Calculated properties

With GGA-PBEsol, we obtain for a neutral C vacancy (next to 3 Si and 1 Ti) in TiSiC2 (P3m1) (36-atom cell) (remark: doubtful: the moment doesn't fit the electron count, so bands are partly filled on this k-mesh) a net spin moment of the cell of 1.213 μB and a largest spin moment on one atom of 0.258 μB.
Calculations on P substituting for S (site 1 of 4) in WMoS2Se2 (P3m1) (1 in 12) with r2SCAN+D3(BJ) yield a computed gap between filled and empty levels of 0.000 eV.
Calculations on a sheet of CdCl2-type CoCl2 (3 ML) with MS2 yield an electron affinity of 5.17 eV.
Calculations on BaSrZrTiO6 (Pmmm) with GGA-PBEsol (remark: doubtful: the cell and its end members may not have kept one structure) yield an energy of mixing from Ba2ZrTiO6 and Sr2ZrTiO6 in the P4/mmm structure of 2.568 meV/atom.
With MACE-MPA-0 (machine-learned potential), we obtain for In2GaB3N6 (P-6) (remark: doubtful: it includes the strain energy of another functional's geometry) an energy of formation of -0.24 eV per atom.
Calculations on the (11-20) surface of Al2PSb (R3m) (18.5 Å film) with GGA-PBE (remark: doubtful: it includes the strain energy of another functional's geometry) yield a surface energy of 0.54 J/m².
With GGA-PBEsol, we obtain for CsCl-type LiHg (Pm-3m) a lattice constant a of 3.259 Å. In the lab, it shows a = 3.29 Å (CsCl type, 298 K).
Calculations on a sheet of YBiSSe2 (R3m) (1 layer) with PBE+D3(BJ) yield a mean distance to the nearest neighbour of 2.786 Å, a height between the outermost atoms of 6.610 Å and a lattice constant a of 4.076 Å.
Calculations on Cu substituting for Zn (next to 4 S) in Cd3Zn3S4Se2 (P3m1) (1 in 9) with GGA-PBE (remark: doubtful: the moment doesn't fit the electron count, so bands are partly filled on this k-mesh) yield a net spin moment of the cell of 0.571 μB and a largest spin moment on one atom of 0.222 μB.
With GGA-PBEsol, we obtain for a (110) slab of face-centered cubic Ac (7.8 Å thin film) a work function of 2.86 eV.
With SevenNet-0 (machine-learned potential), we obtain for a neutral O vacancy (V_O) (4-fold site) in LaYO3 (P3m1) (30-atom supercell, elemental reference states) a defect formation energy of 6.50 eV.
With GGA-PBEsol, we obtain for a neutral Cd vacancy (site 4 of 4) in Cd2ZnSe2Te (Cm) (36-atom cell) (remark: doubtful) a net spin moment of the cell of 0.273 μB and a largest spin moment on one atom of 0.036 μB.
With DFT-LDA, we obtain for a neutral Na vacancy (V_Na) (10-fold site) in Na4MnN2S (P4/mmm) (calculated in a cell of 32 atoms) a density of states within about 0.4 eV of the Fermi level of 0.457 states/eV per atom and a largest spin moment on one atom of 0.001 μB.
Calculations on a (11-20) slab of SrMgSeTe (R3m) (4.3 Å thin film) with HSE06 hybrid DFT yield an electron affinity of 2.42 eV.
With SevenNet-0 (machine-learned potential), we obtain for a (010) slab of PdNiSi (Amm2) (11.2 Å thin film) a surface energy of 1.08 J/m².
Calculations on a (11-20) slab of CdHgSSe (R3m) (6.4 Å thin film) with GGA-PBE yield an electron affinity of 4.46 eV.